First-principles data

Q: What does r2SCAN+SOC give for C2PTa (space group R3m, No. 160) (remark: doubtful: it includes the strain energy of another functional's geometry)?
A: The heat of formation is 0.30 eV/atom.